We ran r2SCAN on H_i near the interfaces of the HfO₂/SiO₂/Si(001) stack (2.0 Å into the amorphous HfO2 from interface 3, the second interface of SiO2 with HfO2, bonded to 1 O at charge +1, bonded to 2 Hf at charge -1, Fermi level at the VBM of Si, against H2 molecules) (remark: one site in one model; not checked against measurements) and found that its formation energy (q = +1) is 0.27 eV. We ran rev-vdW-DF2 on H2 adsorbed on Al-terminated Al3Ta(110) precovered with 8.6 Cl per nm² (1.4 nm² cell) (remark: the surface itself rearranges; the layer has a lower arrangement that the search missed; may include a further rebuilding of the surface) and found that its intramolecular H–H bond length of the adsorbed species is 0.75 Å. When an O atom (bonded to 1 Ga and 2 Zn at 1.82 to 2.04 Å) in amorphous gallium-zinc oxide (1:5 Ga:Zn) (defect-free, quenched sample 3) is calculated with HSE06 on r²SCAN geometries (remark: such values missed their lab check; a learned potential made the glass; the sign means little, as η is near 1), the C_Q(¹⁷O) is 4.80 MHz. We ran transition-state theory with Eckart tunneling on ωB97M-V//ωB97X-D3(BJ) on the gas-phase protolysis Al(CH3CH(CH3)O)(CH3)2 + CH3C(O)OH → Al(CH3CH(CH3)O)(CH3C(O)O)(CH3) + CH4 (remark: this method missed its lab check on rates; overstated, as the saddle lies below the reactants) and found that its base-10 logarithm of the high-pressure-limit probability of reaction per collision at 100 °C is 0.0, its base-10 logarithm of the high-pressure-limit probability of reaction per collision at 200 °C is -0.1, its base-10 logarithm of the high-pressure-limit probability of reaction per collision at 300 °C is -0.8 and its base-10 logarithm of the high-pressure-limit probability of reaction per collision at 400 °C is -1.6. When HCOOH(ads) → HCOO(ads) + H(ads) on Me-amd-precovered (2.4 nm⁻²) Ru(10-15) (1.69 nm² cell, Me-amd: N,N'-dimethylacetamidinate) is calculated with harmonic transition-state theory on r²SCAN+rVV10//rev-vdW-DF2 (remark: the same calculation in rev-vdW-DF2 missed its lab check on clean surfaces' barriers; any barrier to entering the layer is left out), the log10 of the reactive sticking coefficient at 300 °C, neglecting site blocking by the layer is 0.0. When an ordered monolayer of the sulfonic acid C18H38O3S (R-SO3H → RSO3* + H*, R = octadecyl, H* on a surface anion) on bare β-Ga2O3(010) (4.37 molecules per nm², 3 per cell) is calculated with rev-vdW-DF2 (remark: this kind of calculation missed its lab check; such changes were mostly too negative), the coating-induced work function change Δφ from the vacuum level shift under flat-band conditions is -1.21 eV. When Oᵢ–Sc_Si in 4H-silicon carbide (4H polytype, charge +1, C1 but nearly Cs symmetry, local vibrational mode: the highest of 2, mainly a stretch of C-O) is calculated with r2SCAN (remark: the ground state's spin is unsure), the wave number within the harmonic approximation is 1211 cm⁻¹, the ¹⁸O-labelled mode wavenumber in the harmonic approximation (label replacing the ¹⁶O of the defect) is 1183 cm⁻¹ and the ω_harm (one ¹²C → ¹³C, 1.37 Å from defect O) is 1186 cm⁻¹. We ran HSE06 on Ga on Mg's site next to Sc on Mg's site in MgO (space group Fm-3m) (in its lowest form at each charge) (remark: the supercell may bias an open shell's anisotropy; a charge isn't stable at this strain; not checked against measurements) and found that its charge transition level ε(0/-1) relative to the VBM at +2% biaxial strain in the (001) plane, most favorable defect orientation is 6.240 eV. When the reaction Zr-O-H* + LaCp3 → Zr-O-La(C5H5)2* + CpH (next cycle's ligand exchange; following O-H* + ZrCl4 → O-ZrCl3* + HCl and then O-ZrCl3* + H2O → O-ZrCl2(OH)* + HCl and then O-ZrCl2(OH)* + H2O → O-ZrCl(OH)2* + HCl and then O-ZrCl(OH)2* + H2O → O-Zr(OH)3* + HCl; the grafted Zr is bonded to one O and one OH of the surface) on α-cristobalite SiO₂(101) with a single-silanol density of 4.9 nm⁻² (1.63 nm² cell) is calculated with r²SCAN+rVV10, the ZPE contribution to E_a (from the adsorbed state) is -0.13 eV, the ZPE correction to the TS energy (relative to separated reactants) is -0.08 eV, the zero-point correction to the adsorption energy of the unreacted molecule is 0.05 eV and the reaction zero-point energy change ΔZPE (infinitely separated reactants to infinitely separated products) is 0.02 eV. When c-BN:S (F-43m) with S_N on 3.12% of N sites, 2.7×10²¹ cm⁻³ (periodic array of neutral dopants, at the undoped r2SCAN lattice, no spin-orbit coupling) is calculated with TASK on r²SCAN geometries (remark: the same calculation in HSE06 missed its lab check), the E_F − E_V is 5.870 eV, the optical (conductivity) effective mass of electrons is 0.438 m_e and the unscreened free-carrier plasma energy is 2.89 eV. We ran DD-r²SCAN on the point defect Rh_Hf in ordered Hf₀.₅Zr₀.₅O₂ (space group Pc) (net spin 2 μB at charge +1 and 1 μB at charge 0) and found that its configuration-coordinate difference ΔQ between the q = +1 and q = 0 equilibrium geometries is 2.83 amu^½ Å and its largest shift in atomic position between the relaxed +1 and 0 charge states is 0.24 Å. We ran transition-state theory on rev-vdW-DF2//r²SCAN+rVV10 on the reaction CH3* + H* → CH4(g) (recombinative desorption) at two bonded surface atoms (In-CH3 and P-H) on otherwise clean InP(111)A with the 2×2 reconstruction (1.80 nm² cell) (remark: r2SCAN+rVV10 missed its lab check on barriers; a higher saddle may lie on the way) and found that its log10 of k in 1/s for the activated step at a temperature of 400 °C is 1.6, its log10 of k in 1/s for the activated step at a temperature of 550 °C is 3.7 and its log10 of k in 1/s for the activated step at a temperature of 700 °C is 5.2.